We ran PET-OMAD-S (machine-learned potential) on ordered InP0.5Sb0.5 (11-20) (space group R-3m) (4.0 Å film) and found that its specific surface energy is 0.49 J/m².